Simulation summary

With HSE06, we obtain for an N-vacancy–2H complex near the interface of a Si₃N₄ overlayer on the polar GaN faces (interface 1 (Si₃N₄ on Ga-polar GaN(0001)), 1.4 Å into the GaN) (remark: one site in one model; a metastable level; the passivant doesn't stay bonded at the defect; its depth differs with its charge; this method missed its lab check) a defect transition level (+3/+2) above E_V of GaN of 2.15 eV and a defect transition level (+2/+1) above E_V of GaN of 1.83 eV.